Computed values

| compound | symmetry | system | theory | computed smallest direct gap [eV] | experiment |
|---|---|---|---|---|---|
| ZnAg2SiSSe3 | Cm, no. 8 | -2.4% (001) biaxial strain | DFT-HSE06 | 2.005 | - |
| COTe | R3m, no. 160 | - | DD-r2SCANH | 5.711 | - |
| CH3SiNO | Pnma, no. 62 | at a pressure of 2 GPa | evGW0@r2SCAN | 9.128 | - |
| calcium tin oxide Ca2SnO4 | Pbam, no. 55 | +3% biaxial (010) strain at constant perpendicular cell length | LAK | 3.164 | unstrained Ca2SnO4 (Pbam): band gap 5.05 eV |